Relaxed structures from a DFT study of the reaction In (adatom) + Ge (top layer) → In (top layer) + Ge (adatom) (an adatom's exchange into the top layer) on clean Ge(001)-2×1

They can include metastable forms and reference structures, such as a clean host or a free molecule. Learned potentials proposed many of the starting structures, and made any amorphous part.

A slab (Ge112H32In, net moment 1 μB), relaxed in r2SCAN+rVV10 with the first 64 atoms held:
145
Lattice="16.001 0 0 0 16.001 0 0 0 25" pbc="T T F"
H 2 0.829 6
H 6 0.829 6
H 10.001 0.829 6
H 14.001 0.829 6
H 2 3.171 6
H 6 3.171 6
H 10.001 3.171 6
H 14.001 3.171 6
H 2 4.829 6
H 6 4.829 6
H 10.001 4.829 6
H 14.001 4.829 6
H 2 7.171 6
H 6 7.171 6
H 10.001 7.171 6
H 14.001 7.171 6
H 2 8.83 6
H 6 8.83 6
H 10.001 8.83 6
H 14.001 8.83 6
H 2 11.172 6
H 6 11.172 6
H 10.001 11.172 6
H 14.001 11.172 6
H 2 12.83 6
H 6 12.83 6
H 10.001 12.83 6
H 14.001 12.83 6
H 2 15.172 6
H 6 15.172 6
H 10.001 15.172 6
H 14.001 15.172 6
Ge 2 2 7
Ge 6 2 7
Ge 10.001 2 7
Ge 14.001 2 7
Ge 2 6 7
Ge 6 6 7
Ge 10.001 6 7
Ge 14.001 6 7
Ge 2 10.001 7
Ge 6 10.001 7
Ge 10.001 10.001 7
Ge 14.001 10.001 7
Ge 2 14.001 7
Ge 6 14.001 7
Ge 10.001 14.001 7
Ge 14.001 14.001 7
Ge 0 2 8.414
Ge 4 2 8.414
Ge 8.001 2 8.414
Ge 12.001 2 8.414
Ge 0 6 8.414
Ge 4 6 8.414
Ge 8.001 6 8.414
Ge 12.001 6 8.414
Ge 0 10.001 8.414
Ge 4 10.001 8.414
Ge 8.001 10.001 8.414
Ge 12.001 10.001 8.414
Ge 0 14.001 8.414
Ge 4 14.001 8.414
Ge 8.001 14.001 8.414
Ge 12.001 14.001 8.414
Ge 4.043 0.006 9.837
Ge 12.058 -0.001 9.822
Ge 15.983 0.002 9.823
Ge 4.026 3.993 9.827
Ge 7.931 3.999 9.832
Ge 12.004 3.992 9.81
Ge 15.974 4.002 9.841
Ge 4.069 8.005 9.82
Ge 7.998 8.006 9.813
Ge 12.052 8.008 9.807
Ge 15.991 8.001 9.819
Ge 4.003 11.999 9.833
Ge 7.935 12 9.822
Ge 12.017 11.997 9.832
Ge 15.941 12 9.829
Ge 7.984 15.998 9.818
Ge 9.97 3.996 11.143
Ge 2.033 8.027 11.139
Ge 10.036 8.002 11.142
Ge 9.965 11.997 11.145
Ge 10.027 15.996 11.141
Ge 2.003 0.032 11.173
Ge 2.01 3.997 11.193
Ge 1.959 11.995 11.171
Ge 13.967 3.974 11.288
Ge 6.05 8.019 11.306
Ge 14.014 8.028 11.289
Ge 5.969 12 11.326
Ge 13.979 11.987 11.341
Ge 6.031 15.99 11.318
Ge 14.027 15.986 11.324
Ge 5.966 3.993 11.355
Ge 9.991 1.994 12.53
Ge 2.198 6.043 12.522
Ge 10.03 5.999 12.527
Ge 9.996 9.997 12.539
Ge 1.994 14.017 12.535
Ge 9.994 13.998 12.532
Ge 2.011 2.01 12.623
Ge 1.962 9.994 12.567
Ge 13.95 6.002 12.675
Ge 5.99 1.963 12.8
Ge 13.968 1.989 12.775
Ge 6.041 6.038 12.768
Ge 5.987 10.003 12.786
Ge 14.013 9.986 12.811
Ge 5.992 13.997 12.79
Ge 13.995 13.992 12.794
Ge 0.113 5.933 13.813
Ge 11.899 1.861 14.125
Ge 8.082 2.125 14.126
Ge 8.116 5.883 14.11
Ge 11.944 6.129 14.131
Ge 3.9 9.88 14.125
Ge 11.916 9.866 14.126
Ge 8.076 10.129 14.131
Ge 0.081 13.849 14.13
Ge 8.081 13.871 14.128
Ge 3.902 14.095 14.126
Ge 11.907 14.125 14.126
Ge 3.937 1.721 14.172
Ge 0.012 2.063 14.183
Ge 4.033 6.319 14.177
Ge 0.092 10.041 14.178
Ge 11.025 4.001 14.905
Ge 9.003 8.009 14.918
Ge 2.986 11.984 14.878
Ge 11.01 11.993 14.914
Ge 8.985 15.998 14.916
Ge 0.999 15.949 14.988
In 3.324 4.04 15.123
Ge 0.908 7.912 15.208
Ge 0.647 4.113 15.46
Ge 8.631 4.009 15.727
Ge 11.403 7.999 15.745
Ge 0.619 11.969 15.739
Ge 8.62 12 15.739
Ge 11.376 15.993 15.744
Ge 3.43 8.087 15.814
Ge 3.4 15.898 15.791
Ge 15.494 6.152 16.357
